Simulation summary

1. In2AlAs2Sb (P3m1), (11-20) surface, 6.5 Å film: DFT (r2SCAN) mean nearest-neighbor separation 2.590 angstrom, film thickness measured between the outermost atomic centers 5.260 angstrom, minimum distance between any two atoms 2.456 angstrom